Au2Zn2Al [#59] / DFT (r2SCAN) / (ρλ)_max (worst transport axis) 15.1 ×10⁻¹⁶ Ω m²
AgBCl4 [P-42c] / r2SCAN+rVV10 shifted to the HSE06 gap / direct-transition absorption onset at α = 1 × 10⁴ cm⁻¹ 5.59 eV / calculated excess of the optical onset over the energy gap 0.29 eV / direct-transition absorption onset at α = 10 × 10⁴ cm⁻¹ 6.08 eV / optical absorption coefficient for vertical transitions at a wavelength of 589 nm 0.00 per μm / η_max of an ideal 0.5 μm thick solar cell (direct transitions only) 0.0 %
BaTiS4 [#15] / r2SCAN+rVV10 / energy spacing of the two uppermost valence bands 0.00 eV
Ag2HPO4 [#151] / DFT (r2SCAN) / electron occupation of the 2p subshell per oxygen atom 5.1 / centre of gravity of the occupied O 2p states with respect to the top of the valence band -4.18 eV